Computed values

When an additional potassium atom in the amorphous Y2O3 matrix (Fermi level at mid-gap) is calculated with PBEsol on r²SCAN geometries (remark: not checked against measurements; a learned potential made the glass), the energetically favored charge state is 1 e.
We ran transition-state theory on PBE0-D3(BJ) on r²SCAN+rVV10 geometries on one HCl molecule in organosilicate glass (SiCOH) with one methyl group to each Si (modelled as Si22C22O33H66) (remark: not checked against measurements; the glass is a bond-switching model; uncertain by an order of magnitude or more; a real film may be far more permeable; in some cells a lower path may be missing, or the top is approximate, as no saddle converged, or one of the path's saddles is unconfirmed, so the barrier may be too low) and found that its log10 P (P in mol m⁻¹ s⁻¹ Pa⁻¹, dilute gas, 200 °C, median of 5 cells) is -15.8 and its log10 P (P in mol m⁻¹ s⁻¹ Pa⁻¹, dilute gas, 400 °C, median of 5 cells) is -15.6.
When the reaction Al-O + H2 → Al-H + H-O of one molecule with one Al-O bond in amorphous Al2O3 network (at one 1.83 Å bond picked for a low transition state and for a low product, with the attacked Al bonded to 5 O, and the leaving O to 3 Al at angles of 118° and 148° to the bond) is calculated with r²SCAN on r²SCAN+rVV10 geometries (remark: barely checked against measurements; a learned potential made the glass; other bonds change too; probably about 0.2 eV too low, to judge by coupled cluster on molecules; the search is unsure in glasses with a metal; includes a lasting rearrangement of the glass), the saddle-point energy (isolated molecule + pristine glass taken as zero) is 0.66 eV.
When the reaction O-[C3H9Si]* + MoCp2H2 → O-MoH(C5H5)2* + [C3H9Si]H (MoCp2H2 = bis(cyclopentadienyl)dihydridomolybdenum) at a full inhibitor layer of (dimethylamino)trimethylsilane (bound by SiMe3(NMe2) + H* → SiC3H9* + C2H7N; 2.8 per nm²) on a-SiO2 (4.1 OH/nm²) (1.45 nm² cell, gas at 10 Pa) is calculated with transition-state theory on HSE06-D3(BJ)//r²SCAN+rVV10 (remark: not checked against measurements; a spectator ligand has slipped on or left its metal; one patch of a glass that a learned potential made; the slab has a lower form; with estimated vibrations), the k_B T² d ln k/dT for the reaction from the adsorbed state at 250 °C is 3.75 eV, the decadic logarithm of the rate coefficient in s⁻¹ for reaction out of the adsorbed state at 250 °C is -23.4, the log10 of the rate constant of the reverse reaction in s⁻¹ at 250 °C is -4.3 and the lg of the reactive collision probability at the surface at 250 °C is -35.3.
We ran r²SCAN+rVV10 on the reaction O-H* + Mo(NtBu)2(NMe2)2 → O-Mo(NtBu)(NHtBu)(NMe2)2* (Mo(NtBu)2(NMe2)2 = bis(tert-butylimido)bis(dimethylamido)molybdenum) on β-Si3N4(0001) surface terminated with 6.0 OH nm⁻² and 6.0 NH nm⁻² (1.50 nm² cell) (remark: the slab has a lower form) and found that its Bader net atomic charge of the reacting O at the saddle point is -1.55 e, its Bader net atomic charge of the reacting H at the saddle point is 0.55 e, its Bader net atomic charge of the reacting Mo at the saddle point is 2.28 e and its Bader net atomic charge of the reacting N at the saddle point is -1.19 e.
When the reaction C5H5* → C5H4* + H* (ligand's decomposition on a metal; following CpH → C5H5* + H) on bare Ir(111) (1.02 nm² cell) is calculated with transition-state theory on r²SCAN+rVV10, the log10 of the rate constant in s⁻¹ at 100 °C is -1.0, the log10 of the rate constant in s⁻¹ at 200 °C is 2.1, the log10 of the rate constant in s⁻¹ at 300 °C is 4.1 and the log10 of the rate constant in s⁻¹ at 400 °C is 5.5.
When Si0.5Ge0.5(100), with OH on each dimer's Si and H on its Ge, on alternate sides of the row, after replacing 1.6 OH per nm² by Cl (1.23 nm² cell) is calculated with HSE06//r²SCAN+rVV10 (remark: one random arrangement of the alloy; r2SCAN+rVV10 missed its lab check on level shifts), the modification-induced vacuum level shift, measured against the potential deep inside the slab is 0.41 eV.
When B20-type rhodium monogermanide (r2SCAN structure) is calculated with LAK + Boltzmann transport with a constant mean free path (remark: the same calculation in r2SCAN missed its lab check; the mean Hall coefficient's sign depends on the scattering that is assumed), the low-field ordinary Hall constant at 295 K (positive if hole-like) is 24.2 ×10⁻¹⁰ m³/C.
We ran r²SCAN+rVV10 on Mo_2 on TiN(111) whose next N layer is fully replaced by O (lowest form found, unreacted with the surface) (remark: this method missed its lab check; an idealized termination) and found that its energy per atom to break the cluster up completely into isolated adatoms on the surface is 0.15 eV, its detachment energy of one atom to an isolated adatom is 0.30 eV, its excess energy per atom relative to the bulk metal is 3.19 eV and its cohesive energy per atom of the adsorbed cluster, including its bonding to the surface, vs. free atoms (positive = bound) is 2.80 eV.
When the gas-phase reaction Hf(NMe2)(OH)3 → Hf(NMe2)(OH)2 + OH is calculated with a collision-limit estimate on CCSD(T)//PBE0-D3(BJ) (remark: not checked against measurements), the log10 of an upper bound on the high-pressure rate constant in s⁻¹ at 200 °C is -42.9, the log10 of an upper bound on the high-pressure rate constant in s⁻¹ at 300 °C is -32.5 and the log10 of an upper bound on the high-pressure rate constant in s⁻¹ at 400 °C is -25.2.
We ran DFT-PBEsol on vacancy-compensated Sb-doped Pca2₁ Hf0.5Zr0.5O2, Sb on 6.25% of cation sites and vacancies on 1.56% of O sites (stress-free, one quasi-random Hf15Zr15Sb2O63 cell, uniform polarization reversal with the polar and spacer layers swapping roles) (remark: not checked against measurements) and found that its end-point energy difference of the switching path (final minus initial) at fixed dopant arrangement is 21.9 meV per formula unit and its P_sp (half the switching charge along c) is 47.2 μC/cm².
When Si substituting for Zr at the 180° domain wall on (100) in ferroelectric orthorhombic (Pca2_1) ZrO2 (with the tetragonal pattern kept and the polar layers in register, charge 0, defect at (0, 0, 0) of the non-polar parent's cell, one defect per 51 Å² of wall, wall moving with oxygen staying in its cation tetrahedron) is calculated with HSE06 on r²SCAN+rVV10 geometries (remark: not checked against measurements; depends on the cell's width), the energy barrier for moving the defect-free domain wall over the same wall area is 0.210 eV.
We ran optB88-vdW//rev-vdW-DF2 on Al(Me-amd)(CH3) adsorbed on Ru(10-11) (Me-amd: N,N'-dimethylacetamidinate) (remark: the same calculation in rev-vdW-DF2 missed its lab check) and found that its formation energy (reference phases: Al(s), CH4(g), NH3(g), H2(g)) is 0.67 eV.
When WOI on the (110) surface of tungsten is calculated with detailed balance with unit sticking on r²SCAN+rVV10//rev-vdW-DF2 (remark: the same calculation in rev-vdW-DF2 missed its lab check on binding energies), the lg(k_des/s⁻¹) at T = 200 °C is -55.2, the lg(k_des/s⁻¹) at T = 300 °C is -42.3 and the lg(k_des/s⁻¹) at T = 400 °C is -33.3.
When sulfur occupying the silicon site at a single Shockley fault with (3,1) stacking on the (0001) plane of SiC (carborundum) (P63mc) (4H polytype, Zhdanov numbers counted towards the Si face, charge 0) is calculated with r²SCAN (VASP), the V_rel (far from the fault) is 3.9 Å^3.
When an O atom (bonded to 1 Al at 1.84 Å and 2 Hf at 2.08 to 2.12 Å; 2.8 Å from the defect's centre; 1.7 Å into the amorphous HfO2 from the interface) at an O vacancy (charge +1; spin moment 1 μB; 3.1 Å into the amorphous HfO2 from the interface) in a stack of amorphous HfO2 on amorphous Al2O3 is calculated with PBEsol ΔSCF on HSE06 geometries (remark: atoms' shifts narrowly missed their lab check; one small model of the interface; the mean of any spin-split line), the core-level shift (CLS) of O 1s from its mean binding energy inside the pristine (defect-free) amorphous HfO2 is 0.68 eV.